Simulation summary

According to DFT-PBEsol, K3NbO2Se2 (space group Fmm2) has a static k value of 6.6.
At the DFT-PBEsol level, NaAg3ZrSe2S2 (space group Cmm2) shows a static k value of 7.6.